r2SCAN ΔSCF on HSE06 geometries run on SiO₂/Si(001) (model 3), Si atom (bonded to 1 F at 1.61 Å and 3 Si at 2.33 to 2.35 Å; bonded to the added F; 1.0 Å into the Si from the interface) at a Si dangling bond (backed by three Si, a model of the Pb1 centre) with added F (charge 0; 0.2 Å into the Si from the interface) in a stack (remark: atoms' shifts narrowly missed their lab check; one small model of the interface; the frozen core made Si's shifts 12% too large in test molecules) finished: core-level Si 2p binding-energy shift (relative to the same atom without the defect) = 1.08 eV